Computed values

According to r²SCAN, with polar phonons by Feynman's polaron, hexagonal LiRaP in P6₃/mmc has an electron large-polaron effective mass of 0.258 m0.